Computed values

monoclinic Y8CoAg2 (space group No. 12) / optPBE-vdW (remark: doubtful: it includes the strain energy of another functional's geometry) / formation energy per atom: -0.1 eV atom⁻¹
trigonal TiNb2Si2C5 (space group No. 156) / vdW-DF2 / formation energy per atom: -0.1 eV atom⁻¹
cubic TiReFe4 (space group No. 216) / DFT (PBEsol) / formation energy per atom: -0.2 eV atom⁻¹
chalcopyrite magnesium silicon diphosphide / r2SCAN-L (remark: doubtful: it includes the strain energy of another functional's geometry) / formation energy per atom: -0.5 eV atom⁻¹
monoclinic Ge2BiSb3Te8 (space group No. 6) / DFT-LDA (remark: doubtful: it includes the strain energy of another functional's geometry) / formation energy per atom: -0.1 eV atom⁻¹
monoclinic Ca3Ag2AsP3 (space group No. 8) / PET-OMAD-S (machine-learned potential) / formation energy per atom: -0.7 eV atom⁻¹
orthorhombic disodium selenate (space group No. 63) / DFT-LDA (remark: doubtful: it includes the strain energy of another functional's geometry) / formation energy per atom: -1.5 eV atom⁻¹; vs lab value: Na2SeO4 (Fddd): formation enthalpy -1076.5 kJ/mol, or -1.5939 eV/atom (298.15 K)
MnFe3Co2Ni4 (space group Pmm2) / PET-OMat-S (machine-learned potential) / formation energy per atom: 0.0 eV atom⁻¹
trigonal SrRuCoO6 (space group No. 162) / DFT-LDA (remark: doubtful: it includes the strain energy of another functional's geometry) / formation energy per atom: -1.8 eV atom⁻¹
MoIr (space group Pnma) / DFT (r2SCAN) / formation energy per atom: -0.3 eV atom⁻¹
rhombohedral CsClF2 (space group No. 166) / PET-MAD-S 1.6 (machine-learned potential) / formation energy per atom: -1.8 eV atom⁻¹
tetragonal LaO2 (space group No. 141) / WC (remark: doubtful: a missing or small moment may come from starting with too little spin, or none) / formation energy per atom: -2.5 eV atom⁻¹
monoclinic IrSnTe4 (space group No. 10) / HSE06+D3(BJ) / formation energy per atom: -0.3 eV atom⁻¹
rhombohedral In4GaPSb4 (space group No. 160) / PET-OMat-S (machine-learned potential) / formation energy per atom: -0.1 eV atom⁻¹
tetragonal BeHg2ZnTe4 (space group No. 115) / DFT (r2SCAN) / formation energy per atom: -0.3 eV atom⁻¹
cubic LiNbCoAl (space group No. 216) / WC (remark: doubtful: it includes the strain energy of another functional's geometry) / formation energy per atom: -0.3 eV atom⁻¹